First-principles data

Within r2SCAN+D3(BJ), a 2D form of Sc3CF3 (R-3) (1 layer) is found to have a heat of formation of -2.68 eV/atom.
Within r2SCAN, Ru4FeGa5 (P4/mmm) (remark: doubtful) is found to have a heat of formation of -0.26 eV/atom.
Within optB86b-vdW, Pd2NiAu3Sn6 (C2/m) (remark: doubtful: it includes the strain energy of another functional's geometry) is found to have a heat of formation of -0.33 eV/atom.
Within HSE06, CsRbIn2O2 (Cm) is found to have a heat of formation of -1.04 eV/atom.